Task: estimate the DFT (r2SCAN) result for the (010) surface of LaY5As6 (space group C2/m) (12.3 Å film).
Answer: work function 3.86 eV

Task: estimate the optPBE-vdW result for the (101̄1) facet of Ca₄Ag₂Ga (space group R3̄m) (8.8 Å slab).
Answer: work function 2.93 eV

Task: estimate the hybrid DFT (HSE06) result for the (112̄0) facet of PdNi₃In₆ (space group P3m1) (8.8 Å slab).
Answer: work function 4.36 eV

Q: What does hybrid DFT (HSE06) give for the (101) facet of CaPb (space group P4/mmm) (11.2 Å slab)?
A: The work function is 3.39 eV.

Q: What does DFT (PBEsol) give for the (111) facet of Zr₃Sn (space group Pm3̄m) (15.3 Å slab)?
A: The work function is 4.19 eV.

Q: What does hybrid DFT (HSE06) give for the (100) surface of BaMg3Ga2 (space group C2/m) (7.7 Å film)?
A: The work function is 3.14 eV.

Task: estimate the PBEsol+SOC result for the (001) surface of UPt (space group Cmcm) (6.0 Å film) (remark: doubtful).
Answer: work function 3.80 eV

Q: What does DFT (r2SCAN) give for the (10-10) surface of Mn2AlO6 (space group P-31m) (8.1 Å film)?
A: The work function is 6.37 eV.

Task: estimate the DFT (r2SCAN) result for the (101̄0) facet of ScCo₂ (space group P6₃/mmc) (8.2 Å slab).
Answer: work function 3.41 eV

Q: What does hybrid DFT (HSE06) give for the (100) facet of ScCoFeGe₂ (space group I4̄m2) (7.7 Å slab) (remark: doubtful)?
A: The work function is 4.39 eV.

Task: estimate the HISS result for the (110) surface of TiHg (space group P4/mmm) (12.7 Å film).
Answer: work function 3.95 eV

Q: What does MS1 give for the (001) surface of TaNb6Mo2 (space group C2/m) (9.2 Å film)?
A: The work function is 3.61 eV.

Q: What does DFT (LDA) give for In substituting for Hf in a sheet of HfSHBr (1 in 9) (remark: doubtful)?
A: The work function is 6.55 eV.

Task: estimate the DFT (PBEsol) result for the (101) surface of Ti3Nb2Ru5 (space group P4/mmm) (12.0 Å film).
Answer: work function 3.79 eV

Q: What does SCAN+rVV10 give for the (100) facet of Sr₄Sb₂N (space group I4/mmm) (12.6 Å slab)?
A: The work function is 3.51 eV.

Q: What does rev-vdW-DF2 give for the (010) facet of WMo₂Si₆ (space group Fmmm) (7.8 Å slab)?
A: The work function is 4.63 eV.